Calculated properties

r2SCAN predicts that an In atom (bonded to 6 O; 3.68 Å from the defect) at an O vacancy holding two H (charge +2; as one H on metal and a hydroxyl; the missing O was bonded to 2 Ga and 1 Zn; nearest metals Ga at 2.0 Å, Zn at 2.1 Å, Ga at 2.5 Å, Ga at 3.1 Å and In at 3.4 Å) in InGaZnO4 in the amorphous state (remark: not checked against measurements; a learned potential made the glass; without the cell's charged background, about 0.2 eV higher per unit of positive charge; with the core hole its sign may differ) has an In 1s binding energy shift in the initial-state approximation, relative to the In mean in the pristine film of -0.16 eV and an initial-state ΔBE(In 1s) vs. the same atom without the defect of 0.02 eV.
ωB97M-V//r²SCAN+rVV10 predicts that the reaction Zn(NH2)* + F* + NH3(g) → Zn(NH2)2* + HF(g) at a top Zn atom (originally bonded to 4 F and 1 O) on fluorinated wurtzite ZnO(10-10), with 11.9 F per nm² (1.34 nm² cell) (remark: not checked against measurements; the surface is metastable, as it has a lower form) has a reaction energy of ligand uptake of 0.33 eV.
PBE0-D3(BJ)//ωB97X-D3(BJ) gives the vapor-phase elimination of atomic Cl from SiHF2Cl to give SiHF2 (remark: not checked against measurements) a dissociation energy at 0 K of 4.89 eV.
ωB97M-V//ωB97X-D3(BJ) predicts that the gas-phase dissociation Mo(NtBu)(OH)⁻ → Mo(OH)⁻ + NtBu (remark: not checked against measurements) has a dissociation energy at 0 K of 4.98 eV.
RPBE on rescaled r²SCAN geometries gives chlorine trapped by the titanium vacancy in cubic titanium nitride [Fm-3m] (remark: not checked against measurements; the small cell strains the interstitial, raising its energy) a common logarithm of the vacancy content per matrix atom that puts half of the Cl in Cl–vacancy complexes at 100 °C of -29.9, a common logarithm of the vacancy content per matrix atom that puts half of the Cl in Cl–vacancy complexes at 400 °C of -16.6 and a common logarithm of the vacancy content per matrix atom that puts half of the Cl in Cl–vacancy complexes at 800 °C of -10.3.
r²SCAN+rVV10 gives a RuAl(110)/FE-Hf0.5Zr0.5O2(001) (Pca2_1)/RuAl(110) junction at zero bias (short circuit) (8 cation planes thick, ordered alloy, CsCl-type RuAl strained to fit the film, abrupt single-domain model, polarization counted from cubic fluorite, at the interface that the polarization points away from) (remark: not checked against measurements) an areal density of Zr(film)–Ru(electrode) contacts of 6.3 per nm², a min. contact length (film Zr to electrode Ru) of 2.71 Å, a mean separation of film Zr and electrode Ru atoms in contact across the interface of 3.26 Å, an areal density of Hf(film)–Ru(electrode) contacts of 6.3 per nm², a min. contact length (film Hf to electrode Ru) of 2.76 Å and a mean separation of film Hf and electrode Ru atoms in contact across the interface of 3.32 Å.
HSE06-D3(BJ)//r²SCAN+rVV10 gives the reaction O-H* + HfCp(NMe2)3 → O-Hf(C5H5)(NMe2)2* + HNMe2 (HfCp(NMe2)3 = (cyclopentadienyl)tris(dimethylamido)hafnium) at a full inhibitor layer of pivalic acid (bound by tBuCOOH + OH* → C5H9O2* + H2O; 3.3 per nm²), less one molecule per cell, on amorphous HfO2 with 6.7 OH/nm² (1.19 nm² cell) (remark: not checked against measurements; one patch of a glass that a learned potential made) an apparent barrier (transition state vs. separated reactants) of 1.17 eV, an activation barrier relative to the adsorbed state of 2.33 eV, an increase in TS energy caused by the inhibitor, relative to the uninhibited surface, each at its best site of 2.92 eV, a ΔE_rxn (separated reactants → adsorbed products) of -0.07 eV and a ΔE_rxn (separated reactants → separated products) of -0.49 eV.
rev-vdW-DF2 gives the reaction Mo((CH3)3CN)2(N(CH3)2)2* → Mo(CH3C(CH2)(CH3)N)((CH3)3CN)(N(CH3)2)2* + H* on Mo(110) precovered with 14.3 Zn per nm² (1.75 nm² cell) (remark: this method missed its lab check on clean surfaces' barriers; it binds differently on the clean surface) an ETS(covered) − ETS(clean), both relative to the gas phase of 4.57 eV.
B3LYP-D4/C-PCM with no outer waters predicts that aqueous-phase [Ba(H2O)9]2+ (capped square antiprismatic, singlet) has a shortest Ba–O(aqua) bond length of 2.832 Å and a max. barium–water bond length r(Ba–Ow) of 2.921 Å.
CCSD(T)//ωB97X-D3(BJ) predicts that the gas-phase reaction e + Sn(OAc) → Sn⁺ + OAc + 2e (remark: not checked against measurements) has a thermochemical reaction threshold ΔE(0 K) of 11.23 eV.
PBEsol on r²SCAN geometries predicts that substitutional Ge on the W site in amorphous WN (mean over sites) (remark: not checked against measurements; a learned potential made the glass) has a substitutional energy with respect to bulk germanium and bulk tungsten of 1.74 eV.
ωB97M-V without VV10//ωB97X-D3(BJ) gives gaseous Nb(NtBu)(OH) (name: (tert-butylimido)(hydroxo)niobium) (remark: a ground state's spin is unsure) a dipole moment of 0.52 D.
PBEsol gives monoclinic HfO2 of space group P21/c with a cation-site Ce fraction of 6.25%, dopants filling adjacent cation planes in sequence normal to the polar phase's b axis (stress-free, Hf30Ce2O64 cell) (remark: not checked against measurements) an energy relative to the polar orthorhombic Pca2_1 phase of -46.2 meV per formula unit.
ωB97X-D3(BJ) predicts that gaseous Mo(EtCp)2H (name: bis(ethylcyclopentadienyl)hydridomolybdenum) has a vibrational zero-point energy of 7.946 eV.
r2SCAN predicts that an O atom (bonded to 3 Ga; 3.01 Å from the defect) at interstitial H (charge -1; as H on metal; nearest metals Ga at 1.5 Å, Ga at 2.7 Å, In at 2.8 Å, Ga at 3.0 Å and Ga at 3.0 Å) in non-crystalline In–Ga–Zn oxide with [In]:[Ga]:[Zn] = 1:2:1 (remark: not checked against measurements; a learned potential made the glass; usually not the lowest form at this charge; includes a lasting rearrangement of the glass; without the cell's charged background, about 0.2 eV higher per unit of positive charge; with the core hole its sign may differ) has an O 1s binding energy shift in the initial-state approximation, relative to the O mean in the pristine film of 0.39 eV and an initial-state ΔBE(O 1s) vs. the same atom without the defect of -0.09 eV.
PBEsol ΔSCF on HSE06 geometries gives a Hf atom (bonded to 8 O at 2.04 to 2.57 Å; 3.4 Å into the amorphous HfO2 from the interface) in a stack of amorphous HfO2 on an amorphous InGa3Zn2O8 substrate (remark: atoms' shifts narrowly missed their lab check; one small model of the interface; the frozen core made Hf's shifts 21% too large in test molecules) a ΔBE(Hf 4f) vs. the amorphous HfO2 interior mean of 0.11 eV, an initial-state component of the hafnium 4f chemical shift from the mean peak position inside the amorphous HfO2 of 0.16 eV and a final-state contribution to the Hf 4f core-level shift relative to the mean line inside the amorphous HfO2 of -0.05 eV.
r²SCAN+rVV10 gives the reaction P-O + H2O → P-OH + H-O of one molecule with one P-O bond in borophosphosilicate glass with three B and two P to 14 Si (modelled as Si28B6P4O75) (at one 1.58 Å bond picked for a low transition state, with the attacked P bonded to 4 O, and the leaving O to 1 P and 1 Si at an angle of 131° to the bond, with the molecule beside it, before it reacts) (remark: the glass is a bond-switching model; other bonds change too) a P···O separation of the attacked centre and the leaving atom of 1.56 Å, a distance between the attacked P and the O of the molecule of 3.34 Å, an O(molecule)–H(transferred) distance of 0.98 Å and an internuclear distance r from the migrating H to the leaving-group O of 4.47 Å.
r²SCAN-D4//ωB97X-D3(BJ) gives the gas-phase dissociation Se(vinyl)2 → Se(vinyl) + C2H3 (remark: not checked against measurements) a dissociation energy at 0 K of 2.83 eV.
harmonic transition-state theory on rev-vdW-DF2 gives the fragmentation of surface-bound Mo(C6H6)(NH3) into surface-bound Mo(C6H6) and NH3 on the (001) face of beta-Mo2N terminated by molybdenum and nitrogen (remark: this method missed its lab check on barriers; the program warned about an electronic state) a log10 of the site-normalized backward rate constant in s⁻¹ at unit coverages, 300 °C of 5.7.
r2SCAN gives substitutional tin next to carbon in an interstitial position (Sn_Si–C_i) in diamond cubic silicon [Fd-3m] (charge +1, Cs symmetry, atom: the defect's C, with 3 Si as neighbours) a largest eigenvalue of the on-site force-constant matrix (all other atoms held fixed) of 35.8 eV/Å², a self-force constant along the middle principal axis with the rest of the lattice frozen of 20.9 eV/Å² and an on-site IFC (softest axis, other atoms fixed) of 3.72 eV/Å².
scalar-relativistic ωB97M-V predicts that a free pair of neutral silver and bismuth atoms (lowest electronic state found, relative to the separate atoms) (remark: not checked against measurements) has an interaction potential at an internuclear distance of 0.9 Å of 526.1 eV, an interaction potential at an internuclear distance of 1 Å of 335.6 eV and an interaction potential at an internuclear distance of 1.1 Å of 218.5 eV.
RPBE//r²SCAN+rVV10 predicts that the reaction 1/2 F2(g) → F(surface) on GaN(10-10) surface carrying 2.0 adsorbed fluorine atoms per nm², with no adsorbates beforehand (0.99 nm² cell) (remark: not checked against measurements) has an average reaction energy from zero to this coverage of -2.54 eV.
scalar-relativistic ωB97M-V predicts that an isolated pair of neutral Ge and Tc atoms (lowest electronic state found, relative to the separate atoms) (remark: not checked against measurements) has an interaction potential at an internuclear distance of 0.3 Å of 8673.1 eV, an interaction potential at an internuclear distance of 0.35 Å of 5819.1 eV, an interaction potential at an internuclear distance of 0.4 Å of 4030.9 eV, an interaction potential at an internuclear distance of 0.45 Å of 2905.8 eV, an interaction potential at an internuclear distance of 0.5 Å of 2124.7 eV and an interaction potential at an internuclear distance of 0.6 Å of 1113.4 eV.
r²SCAN ΔSCF predicts that a Ga atom (neighbours O at 1.89, 1.90, 1.96, 1.97 and 2.05 Å; nearest metal Ga at 2.89 Å) in a-InGaO (In:Ga = 1:5) (defect-free, quenched sample 1) (remark: not checked against measurements; a learned potential made the glass) has a Ga 2p chemical shift in binding energy, referenced to the average of all Ga sites in the defect-free film of -0.04 eV.
LC-ωPBE-D3(BJ)/SMD//B3LYP-D4 predicts that the aqueous oxidation of the Si-Sb bond of SiH2(OH)-SbH2 (a cluster model of antimony-doped silicon) by peracetic acid (3 further explicit waters, etchant at 1 mol/L, multistep oxidation) (remark: this method missed its lab check; in ωB97M-V/SMD it lies below a neighboring minimum, so is no barrier from that side) has a G(TS2) − G(separated reactants) for H transfer at 25 °C of -241.9 kJ/mol.
r²SCAN ΔSCF on r²SCAN+rVV10 geometries predicts that a C atom (in C9H24HfN3; bonded to 3 H and N; one of 3 alike) of the adsorbed product of the step Hf(NEtMe)4 → Hf(NEtMe)3* + NEtMe* on bare Ge(100), with buckled dimers (p(2×2)) (coverage 0.78 per nm²) (remark: its lab check passed, but had no case like this; the product may have lower forms) has a C 1s core-electron binding energy (CEBE) from the adsorbate-free substrate's vacuum level on a scale anchored to one measured line of 290.55 eV.
HSE06 on r²SCAN+rVV10 geometries gives polar orthorhombic (Pca21) Hf0.5Zr0.5O2 with Ti on 6.25% of the cation sites (clamped to the polar phase's (001) plane at 0% biaxial strain, in its own lowest orientation, one quasi-random Hf15Zr15Ti2O64 cell) (remark: not checked against measurements) an energy difference from the polar Pca2_1 film, E − E_film(Pca2_1) of 0.0 meV per formula unit.
ωB97M(2)//PBE0-D3(BJ) gives the gas-phase reaction Hf(NMe2)4(py) → Hf(NMe2)4 + pyridine (py: pyridine) (remark: not checked against measurements) a bond dissociation enthalpy at 298 K of 62.2 kJ/mol.
RPBE//rev-vdW-DF2 gives the surface dissociation step SiCl3N(CH3)2* + * → SiCl2N(CH3)2* + Cl* on Ni/Si-terminated NiSi(111) (remark: not checked against measurements) a reaction energy for separately adsorbed reactants and products of -1.66 eV.
HSE06 on r²SCAN geometries predicts that an O atom (bonded to 1 In, 1 Ga and 1 Zn; 2.99 Å from the defect) at interstitial H (charge -1; as a hydroxyl; nearest metals Ga at 2.3 Å, In at 2.5 Å, In at 2.7 Å, In at 2.9 Å and Zn at 3.2 Å) in non-crystalline In–Ga–Zn oxide with [In]:[Ga]:[Zn] = 2:2:1 (remark: such values missed their lab check; a learned potential made the glass; metals trap two of the electrons, and in HSE06 such forms are almost never as stable as charge +1) has an electric quadrupole coupling constant C_Q of the O-17 nucleus of 4.06 MHz.
PBEsol ΔSCF on r²SCAN+rVV10 geometries gives a surface Ir atom (bonded to 9 Ir, and to O of the adsorbate; 0.1 Å above the adsorbate-free surface's top heavy atom) beside intact adsorbed MoO2Cl2 on bare Ir(111) (coverage 0.98 per nm²) (remark: its lab check passed, but had no case like this; partly dissociated, with a bond stretched by over 18%; at best metastable, as a reacted form is lower) an EB(Ir 4f7/2) (EF = 0, calibrated to one experimental line) of 60.77 eV and an Ir 4f7/2 binding energy shift relative to the substrate peak of -0.04 eV.
rev-vdW-DF2 predicts that Pt in place of one Ru atom in the top plane of the Al/Ru-terminated RuAl(110) surface has a vertical position of Pt above the clean surface's outermost atoms of -0.04 Å, an off-center displacement of Pt of 0.02 Å, a nearest-neighbor Pt–Al distance of 2.59 Å, a nearest-neighbor Pt–Ru distance of 2.97 Å, a net charge on platinum (Bader partitioning) of -1.99 e and a maximum relaxation distance of any host atom of 0.03 Å.